DFT results

## PdTi<sub>2</sub>Si<sub>2</sub> (space group No. 127), v<sub>Pd</sub><sup>×</sup> defect, supercell size: 30 atoms, reference: pure elements
r2SCAN meta-GGA results
formation energy: 3.1 eV

## RhLaGe (space group No. 194), (11-20) surface plane, 8.5 Å thin film
HSEsol results
density of states within about 0.2 eV of the Fermi level: 0.406 states/eV per atom

## mercury selenide, v<sub>Se</sub><sup>×</sup> defect in a sheet, 32-atom simulation cell
HSE06 hybrid DFT results
remark: doubtful
ionization potential: 5.7 eV

## BeAl2SiN4 (space group I-42m), Hg substituting for Al, 1 in 16
optB88-vdW results
remark: doubtful: it includes the strain energy of another functional's geometry
substitution energy: 8.1 eV

## Ga<sub>3</sub>Ir<sub>2</sub>Sc<sub>3</sub> (space group No. 157), La<sub>Sc</sub> defect, substituted fraction x = 1/9
OFR2 results
density of states within about 0.4 eV of the Fermi level: 0.519 states/eV per atom

## AgTa<sub>8</sub> (space group No. 139), (100) surface plane, 9.6 Å thin film
MS-PBEl results
work function: 3.8 eV

## LiCaCoH6 (space group F-43m)
MACE-MPA-0+D3(BJ) (machine-learned potential) results
bulk modulus: 53 GPa

## Cu2ZnSnS4 (space group I-42m)
HSE12s results
theoretical widest gap near the Fermi level: 1.543 eV
theoretical gap between filled and empty levels: 1.543 eV